First-principles data

formula  system  theory  remark  result
slab model of the orthorhombic Pca21 HfO2 (011) surface (free-standing, 8 cation layers)  polar axis ∥ c, 3 O_ads (peroxide)/37 Å² on each face  PBEsol on r2SCAN+rVV10 geometries  not checked against measurements  total energy of the corresponding bulk phase relative to the bulk m-phase (P21/c) 60.0 meV per cation; E_vac(P+ face) − E_vac(P− face) -1.11 eV
slab model of the orthorhombic Pca21 ZrO2 (111) surface (free-standing, 5 cation layers)  c as the polar axis, uptake of 5 H2O per surface in a 46 Å² cell  PBEsol on r2SCAN+rVV10 geometries  not checked against measurements  total energy of the corresponding bulk phase relative to the bulk m-phase (P21/c) 52.3 meV per cation